Calculated properties

Calculations on a 2D sheet of MnCoTe2 (P-4m2) (3 layers) with LDA yield a density of states within about 0.2 eV of the Fermi level of 0.951 states/eV per atom and a spin polarisation near the Fermi level of -1.71 %.